First-principles data

c-Si, N_Si-N_Si associate, trigonal D3d center with net charge 0 by DFT-r2SCAN => mean distance from N to 3 Si neighbours (for the other of the defect's two N, 64-site cell, one k-point) 1.839 Å, mean distance from N to 3 Si neighbours (for one of the defect's two N, 64-site cell, one k-point) 1.839 Å, net spin moment 0 μB